When Y2RuMnO6 (No. 225) is calculated with LDA, the ΔH_f is -2.40 eV/atom.

We ran GGA-PBE on LiPd2FeO4 (C2/m) (+1% biaxial strain in the (010) plane) and found that its average DOS within approximately ±0.2 eV of the Fermi level is 0.474 states/eV per atom, its spin polarization ratio near the Fermi energy is -23.69 %, its largest single-site spin moment (m_max) is 1.952 μ_B, its strain energy is 2.026 meV atom⁻¹ and its mean in-plane normal stress in the tension-positive convention is 3.344 GPa.